According to DFT (r2SCAN), nitrogen replacing oxygen (NO) in monoclinic hafnium dioxide (P21/c) (charge state +2, 3-fold coordinated O site, C1 symmetry) has a bond length N-O (at the defect) of 1.405 Å and a net spin moment of 1 μB.